DFT results

According to r2SCAN+rVV10, Cd2NpI8 (C2/m, no. 12) has a nearest neighbours (Cd–I) of 2.68 Å and a nearest neighbours (Np–I) of 3.01 Å.
According to r2SCAN meta-GGA, CaRh12B6 (R-3m) has an interband ε2 (0.5 eV) of 87, an interband ε2 (0.75 eV) of 53, an interband ε2 (1 eV) of 39, an interband ε2 (1.25 eV) of 35, an interband ε2 (1.5 eV) of 32 and an interband ε2 (2 eV) of 22.
At the r2SCAN meta-GGA level, Ag2As2O7 (C2/c, no. 15) shows a volume of 14.5 Å³/atom.
At the r2SCAN+rVV10 level, K3YBi2S6 (C2/m, no. 12) shows a formation energy of -1.37 eV/atom.
According to r2SCAN meta-GGA, LaRh2In2 (P4/nmm, no. 129) has a resistivity times mean free path along worst axis of 31.5 ×10⁻¹⁶ Ω m².
At the r2SCAN shifted to the HSE06 gap level, K3Tb(PO4)2 (P21/m) shows a refractive index at long wavelengths of 1.64, an electronic permittivity of 2.69, a refractive index at 589 nm of 1.65, a birefringence at long wavelengths of 0.012, a birefringence at 589 nm of 0.013 and a Abbe number of 72.
At the r2SCAN meta-GGA level, Ti4ZnSn (C2/m, no. 12) shows a plasma frequency of 2.26 eV, a rms Fermi velocity of 2.67 ×10⁵ m/s, a resistivity times mean free path of 29.6 ×10⁻¹⁶ Ω m², a lowest plasma frequency of 1.91 eV, a highest plasma frequency of 2.62 eV and a resistivity times mean free path along best axis of 24.8 ×10⁻¹⁶ Ω m².
At the r2SCAN meta-GGA level, LaNi3CuZn (P2/m, no. 10) shows a shear modulus of 52.5 GPa, a Young's modulus of 138 GPa, a Poisson ratio of 0.32, a density of 8.31 g/cm³, a hydrostatic bulk modulus of 124 GPa and a universal anisotropy index of 0.41.